Calculated properties

formula	symmetry	functional	remark	highest phonon wavenumber at q = 0 (without LO–TO splitting) [cm-1]
In3BP4	Pmm2	r2SCAN meta-GGA	without LO-TO splitting	643